Calculated properties

r²SCAN+rVV10 shifted to the HSE06 gap run on C14H26Cl8Cu2N4O2 [P-1] finished: long-wavelength limit of the optical refractive index n_∞ = 1.70, optical dielectric constant = 2.88, 589 nm refractive index = 1.73, optical birefringence (λ → ∞) = 0.147, double refraction for 589 nm light = 0.158, Abbe number = 28
r²SCAN shifted to the HSE06 gap run on Sr2SmPaO6 [P2_1/c] finished: long-wavelength limit of the optical refractive index n_∞ = 1.90, optical dielectric constant = 3.59, 589 nm refractive index = 1.92, optical birefringence (λ → ∞) = 0.020, double refraction for 589 nm light = 0.021, Abbe number = 46
r²SCAN+rVV10 shifted to the HSE06 gap run on Ba4Si2Te5Se3 [P1] finished: long-wavelength limit of the optical refractive index n_∞ = 2.49, optical dielectric constant = 6.21, 589 nm refractive index = 2.71, optical birefringence (λ → ∞) = 0.120, double refraction for 589 nm light = 0.166, photon energy hν at the 1 per micron onset of direct absorption = 2.58 eV
r²SCAN+rVV10 shifted to the HSE06 gap run on Tl2CeBiS4 [P2/m] finished: long-wavelength limit of the optical refractive index n_∞ = 2.78, optical dielectric constant = 7.72, 589 nm refractive index = 2.88, optical birefringence (λ → ∞) = 0.066, double refraction for 589 nm light = 0.040, photon energy hν at the 1 per micron onset of direct absorption = 1.73 eV
r²SCAN shifted to the HSE06 gap run on Dy(HCO2)3 [R3m] finished: long-wavelength limit of the optical refractive index n_∞ = 1.71, optical dielectric constant = 2.93, 589 nm refractive index = 1.73, optical birefringence (λ → ∞) = 0.022, double refraction for 589 nm light = 0.026, Abbe number = 55
r²SCAN+U+rVV10 shifted to the HSE06 gap run on K2CuMnBr6 [I4/m] finished: long-wavelength limit of the optical refractive index n_∞ = 2.28, optical dielectric constant = 5.19, 589 nm refractive index = 1.98, optical birefringence (λ → ∞) = 0.405, double refraction for 589 nm light = 0.356, photon energy hν at the 1 per micron onset of direct absorption = 1.34 eV
r²SCAN+rVV10 shifted to the HSE06 gap run on Tl4GeSiS6 [P1] finished: long-wavelength limit of the optical refractive index n_∞ = 2.59, optical dielectric constant = 6.70, 589 nm refractive index = 2.82, optical birefringence (λ → ∞) = 0.178, double refraction for 589 nm light = 0.244, photon energy hν at the 1 per micron onset of direct absorption = 2.71 eV
r²SCAN+rVV10 shifted to the HSE06 gap run on K3TaPo3Se [R3m] finished: long-wavelength limit of the optical refractive index n_∞ = 2.47, optical dielectric constant = 6.10, 589 nm refractive index = 3.09, optical birefringence (λ → ∞) = 0.184, double refraction for 589 nm light = 0.492, photon energy hν at the 1 per micron onset of direct absorption = 1.64 eV
r²SCAN+U shifted to the HSE06 gap run on CaMnO2 [P4/mmm] finished: long-wavelength limit of the optical refractive index n_∞ = 1.96, optical dielectric constant = 3.86, 589 nm refractive index = 2.01, optical birefringence (λ → ∞) = 0.006, double refraction for 589 nm light = 0.007, Abbe number = 30
r²SCAN shifted to the HSE06 gap with spin–orbit coupling run on BiAlSeCl4 [I-4] finished: long-wavelength limit of the optical refractive index n_∞ = 2.14, optical dielectric constant = 4.59, 589 nm refractive index = 2.30, optical birefringence (λ → ∞) = 0.023, double refraction for 589 nm light = 0.036, photon energy hν at the 1 per micron onset of direct absorption = 2.74 eV
r²SCAN shifted to the HSE06 gap run on Rb2Li2ZrS4 [C2/m] finished: long-wavelength limit of the optical refractive index n_∞ = 2.22, optical dielectric constant = 4.94, 589 nm refractive index = 2.41, optical birefringence (λ → ∞) = 0.144, double refraction for 589 nm light = 0.252, photon energy hν at the 1 per micron onset of direct absorption = 2.36 eV
r²SCAN+U shifted to the HSE06 gap run on RbBe2CrF8 [R-3] finished: long-wavelength limit of the optical refractive index n_∞ = 1.41, optical dielectric constant = 1.99, 589 nm refractive index = 1.42, optical birefringence (λ → ∞) = 0.004, double refraction for 589 nm light = 0.004, Abbe number = 87
r²SCAN shifted to the HSE06 gap run on Pr3BiO7 [Cmcm] finished: long-wavelength limit of the optical refractive index n_∞ = 2.08, optical dielectric constant = 4.33, 589 nm refractive index = 2.16, optical birefringence (λ → ∞) = 0.028, double refraction for 589 nm light = 0.025, Abbe number = 17
r²SCAN+U+rVV10 shifted to the HSE06 gap run on Rb2MnSnI6 [R-3] finished: long-wavelength limit of the optical refractive index n_∞ = 2.23, optical dielectric constant = 4.95, 589 nm refractive index = 2.44, optical birefringence (λ → ∞) = 0.041, double refraction for 589 nm light = 0.050, photon energy hν at the 1 per micron onset of direct absorption = 2.67 eV
r²SCAN shifted to the HSE06 gap with spin–orbit coupling run on AgPbCl3 [Cm] finished: long-wavelength limit of the optical refractive index n_∞ = 2.09, optical dielectric constant = 4.38, 589 nm refractive index = 2.20, optical birefringence (λ → ∞) = 0.084, double refraction for 589 nm light = 0.110, Abbe number = 13
r²SCAN shifted to the HSE06 gap with spin–orbit coupling run on Cs2LiInBi2 [Ibam] finished: long-wavelength limit of the optical refractive index n_∞ = 3.35, optical dielectric constant = 11.2, 589 nm refractive index = 3.04, optical birefringence (λ → ∞) = 0.599, double refraction for 589 nm light = 0.204, photon energy hν at the 1 per micron onset of direct absorption = 0.53 eV
r²SCAN+U+rVV10 shifted to the HSE06 gap run on CeVI6 [P-31m] finished: long-wavelength limit of the optical refractive index n_∞ = 2.62, optical dielectric constant = 6.86, 589 nm refractive index = 2.25, optical birefringence (λ → ∞) = 0.607, double refraction for 589 nm light = 0.194, photon energy hν at the 1 per micron onset of direct absorption = 0.64 eV
r²SCAN shifted to the HSE06 gap run on Cs6ZnF8 [R-3] finished: long-wavelength limit of the optical refractive index n_∞ = 1.53, optical dielectric constant = 2.35, 589 nm refractive index = 1.54, optical birefringence (λ → ∞) = 0.001, double refraction for 589 nm light = 0.001, Abbe number = 76
r²SCAN+rVV10 shifted to the HSE06 gap run on Hg2GeS4 [I-42m] finished: long-wavelength limit of the optical refractive index n_∞ = 2.54, optical dielectric constant = 6.47, 589 nm refractive index = 2.88, optical birefringence (λ → ∞) = 0.054, double refraction for 589 nm light = 0.191, photon energy hν at the 1 per micron onset of direct absorption = 2.11 eV
r²SCAN shifted to the HSE06 gap run on SrCaCu2O4 [Amm2] finished: long-wavelength limit of the optical refractive index n_∞ = 2.17, optical dielectric constant = 4.69, 589 nm refractive index = 2.31, optical birefringence (λ → ∞) = 0.792, double refraction for 589 nm light = 1.052, photon energy hν at the 1 per micron onset of direct absorption = 3.39 eV
r²SCAN shifted to the HSE06 gap run on Li3Ra2TaN4 [C2/c] finished: long-wavelength limit of the optical refractive index n_∞ = 2.33, optical dielectric constant = 5.41, 589 nm refractive index = 2.44, optical birefringence (λ → ∞) = 0.055, double refraction for 589 nm light = 0.062, Abbe number = 15
r²SCAN+rVV10 shifted to the HSE06 gap run on C6H10N8S2 [C2/c] finished: long-wavelength limit of the optical refractive index n_∞ = 1.76, optical dielectric constant = 3.11, 589 nm refractive index = 1.79, optical birefringence (λ → ∞) = 0.300, double refraction for 589 nm light = 0.323, Abbe number = 35
r²SCAN shifted to the HSE06 gap with spin–orbit coupling run on Li2(OH)At [Pnma] finished: long-wavelength limit of the optical refractive index n_∞ = 1.79, optical dielectric constant = 3.21, 589 nm refractive index = 1.85, optical birefringence (λ → ∞) = 0.058, double refraction for 589 nm light = 0.063, Abbe number = 18
r²SCAN shifted to the HSE06 gap run on RbLu2CuSe3S [Cmcm] finished: long-wavelength limit of the optical refractive index n_∞ = 2.48, optical dielectric constant = 6.15, 589 nm refractive index = 2.67, optical birefringence (λ → ∞) = 0.091, double refraction for 589 nm light = 0.125, photon energy hν at the 1 per micron onset of direct absorption = 2.33 eV
r²SCAN shifted to the HSE06 gap run on Sr2Mn2O4Te [Pnma] finished: long-wavelength limit of the optical refractive index n_∞ = 2.19, optical dielectric constant = 4.79, 589 nm refractive index = 2.30, optical birefringence (λ → ∞) = 0.170, double refraction for 589 nm light = 0.253, photon energy hν at the 1 per micron onset of direct absorption = 3.38 eV
r²SCAN+U shifted to the HSE06 gap run on Mn(PO4)F [P-1] finished: long-wavelength limit of the optical refractive index n_∞ = 2.12, optical dielectric constant = 4.50, 589 nm refractive index = 2.49, optical birefringence (λ → ∞) = 0.280, double refraction for 589 nm light = 0.529, photon energy hν at the 1 per micron onset of direct absorption = 2.08 eV
r²SCAN shifted to the HSE06 gap run on Rb3OsBr2F6 [P-3m1] finished: long-wavelength limit of the optical refractive index n_∞ = 1.60, optical dielectric constant = 2.57, 589 nm refractive index = 1.64, optical birefringence (λ → ∞) = 0.008, double refraction for 589 nm light = 0.003, Abbe number = 16
r²SCAN+rVV10 shifted to the HSE06 gap run on Cs2La2ZrSe6 [C2/m] finished: long-wavelength limit of the optical refractive index n_∞ = 2.32, optical dielectric constant = 5.39, 589 nm refractive index = 2.54, optical birefringence (λ → ∞) = 0.170, double refraction for 589 nm light = 0.266, photon energy hν at the 1 per micron onset of direct absorption = 2.95 eV
r²SCAN shifted to the HSE06 gap run on Ra2CmRuO6 [Fm-3m] finished: long-wavelength limit of the optical refractive index n_∞ = 2.51, optical dielectric constant = 6.30, 589 nm refractive index = 2.65, photon energy hν at the 1 per micron onset of direct absorption = 1.79 eV, calculated absorption threshold measured from the band-gap energy = 0.19 eV, photon energy hν at the 10 per micron onset of direct absorption = 1.87 eV
r²SCAN+rVV10 shifted to the HSE06 gap run on KCdRuCl6 [P312] finished: long-wavelength limit of the optical refractive index n_∞ = 1.83, optical dielectric constant = 3.36, 589 nm refractive index = 1.96, optical birefringence (λ → ∞) = 0.086, double refraction for 589 nm light = 0.278, photon energy hν at the 1 per micron onset of direct absorption = 2.19 eV
r²SCAN+rVV10 shifted to the HSE06 gap run on Cs3Na3CdBr8 [R-3m] finished: long-wavelength limit of the optical refractive index n_∞ = 1.70, optical dielectric constant = 2.88, 589 nm refractive index = 1.73, optical birefringence (λ → ∞) = 0.016, double refraction for 589 nm light = 0.018, Abbe number = 32
r²SCAN+rVV10 shifted to the HSE06 gap run on Cs3Tl2InCl6 [C2/m] finished: long-wavelength limit of the optical refractive index n_∞ = 1.82, optical dielectric constant = 3.30, 589 nm refractive index = 1.87, optical birefringence (λ → ∞) = 0.013, double refraction for 589 nm light = 0.012, Abbe number = 23